two-atom system of uncharged Ca and Ni in free space, lowest state found, referenced to the free atoms
functional: scalar-relativistic PBE0
remark: not checked against measurements
pair potential V(r) at r = 0.5 Å: 1046.9 eV
pair potential V(r) at r = 0.6 Å: 544.9 eV
pair potential V(r) at r = 0.7 Å: 294.3 eV
pair potential V(r) at r = 0.8 Å: 168.5 eV
pair potential V(r) at r = 0.9 Å: 101.1 eV
pair potential V(r) at r = 1 Å: 61.79 eV

*AlH$_{3}$ → *AlH$_{2}$ + *H over W(110)
functional: harmonic transition-state theory on RPBE//rev-vdW-DF2
log10(k$_{f}$/s⁻¹) at 200 °C: 12.7
log10(k$_{f}$/s⁻¹) at 300 °C: 12.7
log10(k$_{f}$/s⁻¹) at 400 °C: 12.7
log10 of the reverse rate coefficient in s⁻¹ per surface site at 300 °C, for unit coverages of the reacting species: 11.2
log10 of the fraction of gas-phase collisions with the surface that lead to reaction at 300 °C: 0.0

wurtzite Al$_{0.67}$Sc$_{0.33}$N containing 16.7 at.% indium relative to total cations, cell relaxed to zero stress, single Al$_{24}$Sc$_{16}$In$_{8}$N$_{48}$ SQS, lowest-energy polarization inversion path found with no imposed uniformity, 48 f.u.
functional: PBEsol
remark: not checked against measurements
polarization switching barrier: 71.6 meV per formula unit

polar Pca2₁ ZrO$_{2}$ containing Be on 3.12% of cation sites together with compensating O-site vacancies on 1.56% of O sites, fully relaxed, one Zr$_{31}$BeO$_{63}$ SQS, uniform switching through the tetragonal P4_2/nmc structure
functional: LDA
remark: the same calculation in r2SCAN+rVV10 missed its lab check; real films switch at far lower fields
intrinsic coercive field for forward switching, from the steepest slope of the energy path: 9.7 MV/cm
intrinsic coercive field from the maximum slope of the switching path, backward: 14.3 MV/cm